Computed values

Compound, Symmetry, Functional, Remark, Formation energy [eV per atom]
Ag₂GaSn, "P4/mmm, #123", r2SCAN+SOC, -, 0.1
NbCoPtSi₂, "I4̄m2, #119", WC, doubtful: it includes the strain energy of another functional's geometry, -0.5
ThOHI, "R3̄m, #166", MACE-MPA-0+D3(BJ) (machine-learned potential), -, -2.3
Au₄In₃, "I4/mmm, #139", r²SCAN, -, -0.2
CdBi2Te2Se2, C2, PET-OMat-S (machine-learned potential), -, -0.2
La₆MoSe₁₂, "R3̄, #148", PBEsol, -, -1.5
ordered In₀.₅Al₀.₅S, "Cm, #8", LDA, -, -0.9
SrSn2, I41/amd, PBEsol, -, -0.5
ordered YSc₀.₅In₀.₅N₂, "P4/mmm, #123", PBEsol, -, -1.3
Ba₂LuAsO₆, "Fm3̄m, #225", mBEEF, -, -2.9
ScCuS₂, "R3m, #160", MACE-MPA-0 (machine-learned potential), -, -1.3
RbK₂Cu₃AsP, "R3m, #160", MACE-MPA-0 (machine-learned potential), -, -0.3